Computed values

We ran DD-PBE0 on substitutional F at the O site in a-InGaZnO with In:Ga:Zn = 1:1:2 (remark: a learned potential made the glass; not checked against measurements; some of its traps are shallow in r2SCAN, and may ionise in a larger cell) and found that its standard deviation over sites of the transition level (+1/-1) is 0.32 eV.
We ran DFT-HSE06 on O interstitial in amorphous In-Ga-Zn-O (In:Ga:Zn = 1:1:4) (remark: a learned potential made the glass; not checked against measurements, and a related check on crystals missed) and found that its standard deviation over sites of the transition level (0/-2) is 0.27 eV and its standard deviation over sites of the transition level above valence band (0/-2) is 0.26 eV.
When interstitial H in amorphous In2O3 is calculated with HSE06 (relaxed in HSE06) (remark: a learned potential made the glass; not checked against measurements; the RPA puts such levels lower in energy; some of its traps are shallow in r2SCAN, and may ionise in a larger cell), the standard deviation over sites of the transition level (+1/-1) is 0.28 eV and the standard deviation over sites of the transition level (+1/-1, after any downhill hop at each charge) is 0.27 eV.
When H interstitial in amorphous In-Ga-Zn-O (In:Ga:Zn = 2:2:1) is calculated with DD-PBE0 (remark: a learned potential made the glass; not checked against measurements), the standard deviation over sites of the transition level (+1/-1, counting only the hydride at -1) is 0.24 eV.
We ran HISS on the N-for-O substitution in amorphous In-Ga oxide with 2 In to every 1 Ga (remark: a learned potential made the glass; not checked against measurements, and a related check on crystals missed; a single hole may be bound too weakly) and found that its standard deviation over sites of the transition level (+1/0) is 0.54 eV, its standard deviation over sites of the transition level (0/-1) is 0.33 eV, its standard deviation over sites of the transition level above valence band (+1/0) is 0.50 eV and its standard deviation over sites of the transition level above valence band (0/-1) is 0.37 eV.
We ran DD-PBE0 on H interstitial in amorphous In-Ga-Zn-O (In:Ga:Zn = 1:3:2) (remark: a learned potential made the glass; not checked against measurements) and found that its standard deviation over sites of the transition level (+1/-1, counting only the hydride at -1) is 0.12 eV.
When an O vacancy holding two H in amorphous In-Ga oxide (In:Ga = 1:2) is calculated with HSE06 (relaxed in HSE06) (remark: a learned potential made the glass; not checked against measurements; the RPA puts such levels lower in energy), the standard deviation over sites of the transition level (+2/0) is 0.27 eV and the standard deviation over sites of the transition level (+2/0, after any downhill hop at each charge) is 0.23 eV.
When a substitutional fluorine impurity (F_O) in amorphous InGaZnO4 prepared by melt quenching at 270 K/ps is calculated with HISS (remark: a learned potential made the glass; not checked against measurements; some of its traps are shallow in r2SCAN, and may ionise in a larger cell), the standard deviation over sites of the transition level (+1/-1) is 0.27 eV.
When oxygen vacancy (V_O) in amorphous indium gallium zinc oxide with In:Ga:Zn = 10:1:1 is calculated with DFT-r2SCAN (remark: a learned potential made the glass; not checked against measurements; the RPA puts such levels lower in energy; leaves out sites that trap nothing; some of its traps are shallow in r2SCAN, and may ionise in a larger cell), the standard deviation over sites of the transition level (+2/0) is 0.39 eV, the standard deviation over sites of the transition level (+2/0, after any downhill hop at each charge) is 0.29 eV and the standard deviation over sites of the transition level (+2/0, with both charges kept at one site) is 0.31 eV.
When an O vacancy occupied by two H in amorphous In-Ga-Zn oxide with In:Ga:Zn = 4:2:3 is calculated with DFT-HSE06 (remark: a learned potential made the glass; not checked against measurements; the RPA puts such levels lower in energy), the standard deviation over sites of the transition level (+2/0) is 0.16 eV and the standard deviation over sites of the transition level (+2/0, after any downhill hop at each charge) is 0.23 eV.
When an O vacancy holding one H in amorphous In-Zn oxide (In:Zn = 1:2) is calculated with DFT-HSE06 (remark: a learned potential made the glass; not checked against measurements; the RPA puts such levels lower in energy; some of its traps are shallow in r2SCAN, and may ionise in a larger cell), the standard deviation over sites of the transition level (+1/-1) is 0.26 eV and the standard deviation over sites of the transition level (+1/-1, after any downhill hop at each charge) is 0.24 eV.
When interstitial O in amorphous Ga-Zn oxide (Ga:Zn = 1:5) is calculated with DFT-r2SCAN (remark: a learned potential made the glass; not checked against measurements, and a related check on crystals missed), the standard deviation over sites of the transition level (0/-2) is 0.11 eV and the standard deviation over sites of the transition level above valence band (0/-2) is 0.12 eV.